formula & system & functional & remark & bond length N-H [Å] & bond length N-N [Å] & shortest bond length N-Cu (to the surface) [Å] & longest bond length N-Cu (to the surface) [Å] & height above the adsorbate-free surface's top heavy atom [Å] \\
\hline
clean Cu(110) & N atom (in H3N2; bonded to H and N, and to 2 Cu of the surface) of the adsorbed product of the step N2H4 → NHNH2* + H* (N2H4 dissociates at a bond to H), θ = 0.93 nm⁻² & r2SCAN+rVV10 & the product may have lower forms & 1.02 & 1.47 & 1.94 & 2.02 & 1.5 \\